Simulation summary

Interstitial O in monoclinic HfO2 (P21/c) (net spin 1 μB at charge +1 and 0 μB at charge 0) was studied in DD-r2SCAN + one-dimensional multiphonon theory with HSE06 coupling (remark: one vibration describes it poorly; the host also self-traps holes; from an extrapolated curve; near or past the s-wave limit, so it only shows fast capture; such values missed their lab check badly, and real capture can be far faster), where its direct multiphonon capture cross-section at 300 K (hole capture at charge 0) equals 2.2e-14 cm².

Interstitial H in 4H-SiC (P63mc) (net spin 1 μB at charge 0 and 0 μB at charge -1, in a metastable form at charge -1) was studied in HISS + one-dimensional multiphonon theory with HSE06 coupling (remark: one charge is never the lowest (negative U); from an extrapolated curve; other routes probably dominate; such values missed their lab check badly, and real capture can be far faster), where its direct multiphonon capture cross-section at 300 K (hole capture at charge -1) equals 1.3e-19 cm².

Within r2SCAN + one-dimensional multiphonon theory with HSE06 coupling, Ge on Ga's site next to interstitial H in wurtzite GaN (P63mc) (net spin 0 μB at charge +2 and 1 μB at charge +1, in a metastable form at charge +2) (remark: one charge is never the lowest (negative U); the pair isn't bound at some charges; from an extrapolated curve; such values missed their lab check badly, and real capture can be far faster) is found to have a direct multiphonon capture cross-section at 300 K (electron capture at charge +2) of 1.4e-14 cm².

Within HSE06 + one-dimensional multiphonon theory, Pd incorporated on the Al sublattice in α-aluminum oxide (spin magnetic moments of 1 and 2 μB in charge states 0 and -1, respectively) (remark: the carrier changes its orbital on the way; from an extrapolated curve; other routes probably dominate; such values missed their lab check badly, and real capture can be far faster) is found to have a direct multiphonon capture cross-section at 300 K (hole capture at charge -1) of 6.1e-22 cm², a direct multiphonon capture cross-section at 150 K (hole capture at charge -1) of 3.6e-22 cm², a direct multiphonon capture cross-section at 450 K (hole capture at charge -1) of 2.4e-21 cm², a direct multiphonon capture coefficient at 300 K (hole capture at charge -1) of 4.9e-15 cm³/s and an activation energy of the capture cross-section near 300 K (hole capture at charge -1) of 0.06 eV.

A complex of the O vacancy and a H interstitial in InGaZnO4 (IGZO) (P2/m) (ordered-cation cell, O site, neighbours 3 In + 1 Zn, d_avg = 2.12 Å, M = 1 μB (q = +2), M = 0 μB (q = +1), metastable at q = +1) was studied in HSE06 + one-dimensional multiphonon theory (remark: one charge is never the lowest (negative U); the pair isn't bound at some charges; one vibration describes it poorly; such values missed their lab check badly, and real capture can be far faster), where its direct multiphonon capture cross-section at 300 K (hole capture at charge +1) equals 2e-23 cm², its direct multiphonon capture cross-section at 450 K (hole capture at charge +1) equals 2.3e-22 cm², its direct multiphonon capture coefficient at 300 K (hole capture at charge +1) equals 1.6e-16 cm³/s and its activation energy of the capture cross-section near 300 K (hole capture at charge +1) equals 0.16 eV.

F incorporated on the O sublattice in quartz (silica) (P3221) (N↑ − N↓ equivalent to 1 μB at q = 0 and 0 μB at q = -1, higher-lying local minimum at q = 0) was studied in HISS + one-dimensional multiphonon theory with HSE06 coupling (remark: one charge is never the lowest (negative U); it has rearranged away from the named sites; one vibration describes it poorly; near or past the s-wave limit, so it only shows fast capture; such values missed their lab check badly, and real capture can be far faster), where its direct multiphonon capture cross-section at 300 K (electron capture at charge 0) equals 3e-13 cm².

A N interstitial in monoclinic gallium(III) oxide (N↑ − N↓ equivalent to 1 μB at q = 0 and 0 μB at q = -1, higher-lying local minimum at q = -1) was studied in HSE06 + one-dimensional multiphonon theory (remark: such values missed their lab check badly, and real capture can be far faster), where its direct multiphonon capture cross-section at 300 K (electron capture at charge 0) equals 1.4e-18 cm², its direct multiphonon capture cross-section at 150 K (electron capture at charge 0) equals 6.4e-20 cm², its direct multiphonon capture cross-section at 450 K (electron capture at charge 0) equals 5.6e-18 cm², its direct multiphonon capture coefficient at 300 K (electron capture at charge 0) equals 3.1e-11 cm³/s and its activation energy of the capture cross-section near 300 K (electron capture at charge 0) equals 0.10 eV.

Te incorporated on the O sublattice in baddeleyite (zirconium dioxide) (O site in a shell of 4 Zr, mean radius 2.21 Å, charge states +5 and +4 with net moments of 1 μB and 0 μB respectively, the +4 state being metastable) was studied in DD-r2SCAN + one-dimensional multiphonon theory with HSE06 coupling (remark: it has rearranged away from the named sites; one charge is never the lowest (negative U); an unsure charge correction; the host also self-traps holes; the repulsion is overstated; depends on where the coupling is taken; such values missed their lab check badly, and real capture can be far faster), where its direct multiphonon capture cross-section at 300 K (hole capture at charge +4) equals 5e-24 cm².

Within r2SCAN + one-dimensional multiphonon theory with HSE06 coupling, Pt on Si's site next to Zn on Si's site in diamond cubic Si (Fd-3m) (net spin 0 μB at charge 0 and 1 μB at charge -1) (remark: such values missed their lab check badly, and real capture can be far faster) is found to have a direct multiphonon capture cross-section at 300 K (electron capture at charge 0) of 1.1e-15 cm².

A vacancy of Ge in diamond-cubic Ge (Fd-3m) (net spin 1 μB at charge -3 and 0 μB at charge -4) was studied in HSE06 + one-dimensional multiphonon theory (remark: depends on where the coupling is taken; such values missed their lab check badly, and real capture can be far faster), where its direct multiphonon capture cross-section at 300 K (electron capture at charge -3) equals 5.6e-18 cm², its direct multiphonon capture cross-section at 150 K (electron capture at charge -3) equals 1.8e-18 cm², its direct multiphonon capture cross-section at 450 K (electron capture at charge -3) equals 8.7e-18 cm², its direct multiphonon capture coefficient at 300 K (electron capture at charge -3) equals 1.4e-10 cm³/s and its activation energy of the capture cross-section near 300 K (electron capture at charge -3) equals 0.03 eV.

A Fe interstitial in β-silicon nitride (P63/m) (N↑ − N↓ equivalent to 3 μB at q = -1 and 2 μB at q = -2, higher-lying local minimum at q = -2) was studied in DD-r2SCAN + one-dimensional multiphonon theory with HSE06 coupling (remark: a real capture probably passes through an excited state; such values missed their lab check badly, and real capture can be far faster), where its direct multiphonon capture cross-section at 300 K (electron capture at charge -1) equals 2.2e-18 cm².

Within r2SCAN + one-dimensional multiphonon theory with HSE06 coupling, Pt on Hf's site in HfZrO4 (Pc) (net spin 1 μB at charge -1 and 0 μB at charge -2, in a metastable form at charge -1) (remark: such values missed their lab check badly, and real capture can be far faster) is found to have a direct multiphonon capture cross-section at 300 K (electron capture at charge -1) of 1.1e-23 cm².